[r²SCAN] Mg5ZnS5Se (R3): hole mass (harmonic mean over directions) = 0.721 m_e, energy of mixing from Zn6S5Se and Mg6S5Se in the R3 structure = 10.94 meV/atom
[HSE06] Hf3V8Mo (Cm), neutral vanadium-site vacancy (site 2 of 4), supercell size: 36 atoms: density of states within about 0.4 eV of the Fermi level = 0.941 states/eV per atom
[r²SCAN] Zr3Se2 (I4/mmm), (100) facet, d_slab = 3.7 Å: density of states within about 0.2 eV of the Fermi level = 1.558 states/eV per atom
[r²SCAN+D3(BJ)] L12 NbRu3, aluminum atom occupying a ruthenium lattice site, site fraction 1/24: density of states within about 0.4 eV of the Fermi level = 0.985 states/eV per atom
[r²SCAN] Y2RhSi3 (P6_3/mmc), tantalum atom occupying an yttrium lattice site (next to 12 Si), site fraction 1/8: lattice constant a = 8.103 Å, lattice constant c = 7.726 Å, mean distance from the doped site to its 12 nearest neighbours = 2.989 Å, change in volume per atom = -3.867 %
[rev-vdW-DF2] Rb2NaMnH6 (P-3m1), (11-20) facet, d_slab = 5.9 Å: electron affinity = 2.14 eV
[PBEsol] YZr5In6 (Immm), (001) surface, 13.4 Å film: density of states within about 0.2 eV of the Fermi level = 0.865 states/eV per atom
[LDA] Cs6Fe2O5 (Cm): largest spin moment on one atom = 3.074 μB
[PBEsol] V6AlGe (Pm-3), neutral Ge vacancy, 32-atom cell: density of states within about 0.4 eV of the Fermi level = 1.425 states/eV per atom, net spin moment of the cell = 0.000 μB, largest spin moment on one atom = 0.000 μB
[r²SCAN+D3(BJ)-ATM] BaZnSi (P6_3/mmc), (11-20) facet, d_slab = 8.6 Å: surface energy = 0.90 J/m²
[LDA] CoTi2S4 (C2/m), (001) facet, d_slab = 15.3 Å: work function = 5.07 eV
[r²SCAN+D3(BJ)] ZrVS2Se2 (P2/m), sheet, layer count 2: net moment = 0.18 μB per atom
[r²SCAN] HgZn2Te3 (I-4m2), (100) surface, 8.8 Å film: surface energy = 0.25 J/m²
[r²SCAN] Co2Pt2Ni4SiGe3 (I4mm): density = 10.89 g/cm³, mean distance to the nearest neighbour = 2.335 Å, lattice constant a = 4.977 Å, lattice constant c = 12.18 Å, mean distance from Ge to its 9 nearest neighbours = 2.451 Å, mean distance from Si to its 9 nearest neighbours = 2.431 Å
[HSE06] Ca2Mg3Ir (P6_3/mmc), (10-10) facet, d_slab = 15.3 Å (remark: doubtful: it includes the strain energy of another functional's geometry): surface energy = 0.68 J/m²
[PBEsol] MgHgZn2Te4 (R3m), indium atom occupying a zinc lattice site (site 2 of 2), site fraction 1/8: substitution energy = 0.87 eV
[HSE06] ScAuAg, (110) film, about 7 Å thick: work function = 4.10 eV
[HSE06] Hf4C2AsS (P-6m2), (11-20) facet, d_slab = 6.7 Å (remark: doubtful: it includes the strain energy of another functional's geometry): surface energy = 2.40 J/m²
[HISS] Hf4ZrCo5 (P4/mmm), (110) facet, d_slab = 8.8 Å: net moment = 0.44 μB per atom
[PET-OMat-S (machine-learned potential)] MnPt4Zn3 (Pmmm): volume = 14.7 Å³ per atom
[vdW-DF-cx] BaSr2Zn (P4mm): density of states within about 0.2 eV of the Fermi level = 0.834 states/eV per atom
[SOGGA] HfTi3Al2 (P-3m1): elastic constant C33 = 223.8 GPa, elastic constant C44 = 74.02 GPa, Poisson's ratio (Hill average) = 0.250
[PET-OMAD-S (machine-learned potential)] In5Sn6 (C2/m) (remark: doubtful: it relaxed to a cell whose proportions differ from the given one's by over 8%): shear modulus (Hill average) = 8.84 GPa, Young's modulus (Hill average) = 24.79 GPa, Poisson's ratio (Hill average) = 0.402, longitudinal speed of sound in a polycrystal = 2.739 km/s, transverse speed of sound in a polycrystal = 1.110 km/s, elastic Debye temperature = 124.7 K
[HSE06] TiTa2Mo5 (I4/mmm), neutral tantalum-site vacancy, pure-element reservoirs, 32-atom supercell (remark: doubtful: it includes the strain energy of another functional's geometry): defect formation energy = 4.86 eV
[SevenNet-0 (machine-learned potential)] Ta2Nb2CrC5 (R-3m), titanium atom occupying a tantalum lattice site, site fraction 1/8: substitution energy = -0.83 eV
[r²SCAN] Sr2Cu3Ga4Ge (P-4m2): lattice constant a = 4.238 Å, lattice constant c = 10.64 Å
[PET-OMat-S (machine-learned potential)] Cd4ZnSe5 (I-4): elastic constant C44 = 24.81 GPa, highest zone-centre vibration of the computed cell = 189.6 cm⁻¹, Poisson's ratio (Hill average) = 0.330, longitudinal speed of sound in a polycrystal = 3.630 km/s, transverse speed of sound in a polycrystal = 1.827 km/s, elastic Debye temperature = 199.6 K
[PET-OMat-S (machine-learned potential)] MoNiCu2 (P4mm) (remark: without LO-TO splitting): top optical phonon = 255 cm⁻¹
[MACE-MPA-0 (machine-learned potential)] scheelite-type KRuO4: energy of formation = -1.30 eV per atom
[PBEsol] Fe2Co3 (I4/mmm), neutral cobalt antisite on the iron site, supercell size: 25 atoms: density of states within about 0.4 eV of the Fermi level = 0.906 states/eV per atom, spin polarisation near the Fermi level = -61.51 %, net spin moment of the cell = 51.12 μB, largest spin moment on one atom = 2.698 μB
[PET-MAD-S 1.6 (machine-learned potential)] PoSe3 (Im-3m), (001) facet, d_slab = 11.7 Å: surface energy = 0.10 J/m²
[PBEsol] Sr2SnO4 (Cmce), Ta substituting for Sr, 1 in 8: mean distance from the doped site to its 8 nearest neighbours = 2.325 Å, change in volume per atom = 6.212 %